Simulation summary

| compound | space group | method | ΔEf [eV/atom] |
|---|---|---|---|
| In2Al5As6Sb | R3m | GGA-PBEsol | -0.29 |
| Tl₂NaKCl₄ | P2/m | MACE-MPA-0 (machine-learned potential) | -1.54 |
| AgLa₂Ba | P4mm | r²SCAN | -0.08 |
| LaYRu2Ge2Si4 | Amm2 | r²SCAN | -0.69 |